Simulation summary

compound  space group  functional  remark  ΔH_mix relative to Y4Sb2S3 (P-6m2) and Y4Bi2S3 (P-6m2) [meV atom⁻¹]
hexagonal Y8BiSb3S6  P-6m2, No. 187  r2SCAN  doubtful: it includes the strain energy of another functional's geometry  4.661